Simulation summary

Q: What does DFT (PBE) give for HfMoO₅ [Pm]?
A: The wavenumber of the lowest-lying optical phonon at the Brillouin zone centre (negative if imaginary) is -277.0 1/cm.

Task: estimate the DFT (PBEsol) result for Pb₂SnTiO₆ [Amm2].
Answer: wavenumber of the lowest-lying optical phonon at the Brillouin zone centre (negative if imaginary) -48.73 1/cm, mean electronic dielectric constant ε∞ 6.566 and direction-averaged n(0) 2.562

Q: What does r2SCAN meta-GGA give for Ga₂AlAs₂Sb [Imm2] (uniaxial strain ∥ [100]: -1.5%)?
A: The wavenumber of the lowest-lying optical phonon at the Brillouin zone centre (negative if imaginary) is 62.40 1/cm.

Task: estimate the MACE-MPA-0 (machine-learned potential) result for ordered Li₃OCl₀.₅Br₀.₅ [P4/mmm] ((001) plane strained biaxially by +2%, remaining dimensions unchanged).
Answer: wavenumber of the lowest-lying optical phonon at the Brillouin zone centre (negative if imaginary) 81.90 1/cm